First-principles data

InGaZnO4 (P2/m), Si on Ga's site next to interstitial O, Ga and Zn ordered in rows, charge 0, spin 1/2, about C1 symmetry, nucleus: Si with 5 O at 1.70 to 1.74 Å, part of the defect, 1.7 Å from the atom with the most spin | r2SCAN on HSE06 geometries (remark: this charge is never the stable one) | net spin on the atom (in its Voronoi cell) -0.012 electrons
hydroxylated m-ZrO₂(-111) surface (4.5 bridging OH/nm²), reaction C3H9OSi* + H2 → C3H10OSi + H* at a full inhibitor layer of (dimethylamino)trimethylsilane (bound by SiMe3(NMe2) + H* → SiC3H9* + C2H7N; 3.0 per nm²), 1.33 nm² surface unit cell, gas-phase pressure of 10 Pa | transition-state theory on optB88-vdW//r2SCAN+rVV10 (remark: r2SCAN+rVV10 missed its lab check on layers' densities and losses) | Arrhenius activation energy of desorption of the gaseous product (250 °C) 1.11 eV | log10 of the rate constant of desorption of the gaseous product in s⁻¹ (250 °C) 7.3
Si atom dissolved interstitially in amorphous Ti₄₇N₃₃O₂₀, largest-void insertion with ionic relaxation, mean of the per-site values | r²SCAN (remark: a learned potential made the glass) | Bader charge of Si (at the easiest hop's saddle) 1.55 e | Bader volume of Si (at the easiest hop's saddle) 11.2 Å³ | magnetic moment of Si (at the easiest hop's saddle) 0.0 μB | distance from Si to its nearest atom (at the easiest hop's saddle) 1.76 Å
bare Cu(111), C atom (bonded to 3 H and C) of intact adsorbed MeCHO, coverage 1.14 per nm² | PBEsol ΔSCF on r2SCAN+rVV10 geometries (remark: not checked against measurements; the hole is probably overscreened in this small cell; a charge-transfer final state, so the main line may lie higher) | core-level C 1s binding-energy shift (relative to C bonded to 3 H and C in gaseous MeCHO, after adding the adsorbate-free surface's work function) -0.63 eV
β-phase Ga₂O₃ (C2/m) at a doping level of 3.2×10²¹ cm⁻³ (In substituting for 8.33% of the Ga atoms), periodic array of neutral dopants, site beside 6 O, at the undoped r2SCAN lattice, site symmetry m | r²SCAN (remark: not checked against measurements) | mean nearest-neighbor distance of In 2.125 Å | shortest nearest-neighbor distance of In 2.062 Å | longest nearest-neighbor distance of In 2.185 Å | displacement of In from the lattice site 0.06 Å | mean nearest-neighbor distance of the replaced atom in the undoped host 1.998 Å
O vacancy near the interface of a SiO₂ layer on the polar faces of GaN, 0.7 Å into the amorphous SiO2 from interface 1, the Ga face, (0001), of GaN against SiO2, total charge +2, reaction: H in the O vacancy + H on a nearby anion → the vacancy + H2 | r²SCAN (remark: one path at one site in one model; the reactants have a lower arrangement; only H's modes are counted; not checked against measurements) | zero-point correction to the forward barrier (with hydrogen) -0.153 eV | zero-point correction to the forward barrier (with deuterium) -0.108 eV | zero-point correction to the reverse barrier (with hydrogen) 0.028 eV | zero-point correction to the reverse barrier (with deuterium) 0.020 eV | zero-point correction to the reaction energy (with hydrogen) -0.181 eV | zero-point correction to the reaction energy (with deuterium) -0.128 eV
reaction CoH(PF3)4(g) + 1/2 Si2Cl6(g) + H2(g) → CoSi(s) + 4 PF3(g) + 3 HCl(g) | RPBE//rev-vdW-DF2 (remark: this method missed its lab check, putting depositions too far uphill) | electronic reaction energy 2.33 eV | reaction free energy with each gas at 1 bar (200 °C) -1.29 eV | reaction free energy with each gas at 1 bar (300 °C) -1.99 eV | reaction free energy with each gas at 1 bar (400 °C) -2.67 eV
2×1-reconstructed clean Ge(001), reaction PH3(g) → PH2* + H* (dissociative adsorption) at neighbouring atoms of two dimers in one row (bare Ge and bare Ge), 2.56 nm² surface cell | r2SCAN+rVV10 | zero-point correction to the activation barrier (from the adsorbed state) -0.12 eV | zero-point correction to the transition-state energy (relative to the separated reactants) -0.04 eV | zero-point correction to the adsorption energy before reaction 0.09 eV | zero-point correction to the reaction energy (from the separated reactants to the product) 0.04 eV